Q: What does DD-PBE0 on HSE06 geometries give for a gallium-on-arsenic antisite paired with nitrogen on the arsenic site in zincblende gallium monoarsenide (F-43m) (charge +1, spin 1/2, about C1 symmetry, nucleus: As with 4 Ga at 2.45 to 2.47 Å, 3.83 Å from the atom with the most spin) (remark: the isotropic part lacks core polarization)?
A: The isotropic ⁷⁵As hyperfine coupling a is 25.8 MHz and the axial ⁷⁵As hyperfine coupling b (A∥ = a + 2b) is 16.5 MHz.